Calculated properties

r2SCAN+rVV10 gives TaN(101̄0) [P6̄m2]/Ba₃P₂O₈(0001), coincidence cell 2 (remark: this method failed a lab check: work of separation) a work of separation of 0.393 J/m².

r2SCAN+rVV10 gives Tl(0001) on Mo2C(110) (ζ-Fe2N structure) a work of separation of 2.07 J/m², a work of adhesion (at most twice the metal's surface energy) of 0.938 J/m², a contact angle of 0 degrees and a spacing of 1.89 Å.

r2SCAN+rVV10 gives Pmn21 AgCu2PS4(010) on Pnma CuSbS2(001) a work of separation of 0.726 J/m², a shortest distance across of 2.28 Å and an interface dipole of 0.0226 eV.

r2SCAN+rVV10 predicts that LaSe(100)/ScAl₃(100) has a work of separation of 1.32 J/m², a shortest distance across of 3.13 Å and a contact potential of -2.15 eV.

r2SCAN+rVV10 gives Mg₂Ge(110)/LiRhO₂(101̄4) a work of separation of 1.92 J/m², a shortest distance across of 1.85 Å and an interface dipole of -0.277 eV.

r2SCAN+rVV10 predicts that TiSi₂(010) [Cmcm]/HfC(100) has a work of separation of 2.54 J/m², a shortest distance across of 1.89 Å and a contact potential of -0.291 eV.

r2SCAN+rVV10 gives trigonal La₂O₃(0001)/Tb₂O₂Te(101) a work of separation of 0.995 J/m², a shortest distance across of 2.27 Å and an interface dipole of 0.712 eV.

r2SCAN+rVV10 gives Pmc21 AlInN2(100) [wurtzite (11-20)] on F-43m GaP(110) a work of separation of 1.29 J/m², a shortest distance across of 1.73 Å and an interface dipole of -0.624 eV.